Computed values

Formula & Space group & System & Method & Remark & Atomic spin population (Voronoi partitioning) [electrons] \\
\hline
rutile SnO$_{2}$ & P4$_{2}$/mnm, tetragonal & aluminum atom occupying a tin lattice site next to an antimony atom occupying a tin lattice site, charge +1, spin 1/2, about C1 symmetry, nucleus: Sn with 6 O at 2.03 to 2.22 Å, 2.22 Å from the atom with the most spin, the higher in isotropic coupling's size of 2 such & r2SCAN on HSE06 geometries & - & -0.007 \\
m-HfO$_{2}$ & - & nitrogen atom occupying an oxygen lattice site next to a tin atom occupying a hafnium lattice site, charge 0, spin 1/2, on the O site with 3 Hf at a mean 2.08 Å, about C1 symmetry, nucleus: Hf with 6 O at 2.04 to 2.25 Å and 1 N at 2.19 Å, 2.19 Å from the atom with the most spin & DD-PBE0 on HSE06 geometries & this charge is never the stable one & -0.008 \\